First-principles data

Calculations on WMoRuCu [Pmm2] with LDA+SOC yield a density of states N(E) averaged over approximately E_F ± 0.2 eV of 0.764 states/eV per atom and an average v_F of 3.790 10⁵ m/s.